At the r2SCAN meta-GGA level, TiFeCo3Au (space group R3m) (remark: doubtful) shows a volume of 13 Å^3/atom. According to HSEsol, GdPt5Al2 (space group I4/mmm) has a volume of 16 Å^3/atom. According to mBEEF, LiC2O2 (space group C2/m) has a volume of 11 Å^3/atom. At the HISS level, CoNiCu4 (space group P2/m) (remark: doubtful: the cell isn't fully relaxed) shows a volume of 12 Å^3/atom. At the vdW-DF3-opt2 level, Ga4C2SSe (space group I-4) shows a volume of 17 Å^3/atom. According to vdW-DF2, W2STeSe2 (space group Cm) has a volume of 24 Å^3/atom. At the PET-OMAD-S (machine-learned potential) level, CdInPSe (space group R3m) shows a volume of 27 Å^3/atom. At the DFT-LDA level, InCdF2Cl (space group P4mm) shows a volume of 21 Å^3/atom. According to DFT-LDA, MoCuAl (space group I4mm) has a volume of 13 Å^3/atom. According to r²SCAN+D3(BJ), W4SeS3Te4 (space group Cm) has a volume of 23 Å^3/atom. At the vdW-DF2 level, Sn4SSeTe2 (space group R-3m) shows a volume of 33 Å^3/atom. According to DFT (PBEsol), Ca3La3Rh3PdPt2 (space group C2) (remark: doubtful: it relaxed to a cell whose proportions differ from the given one's by over 8%) has a volume of 23 Å^3/atom.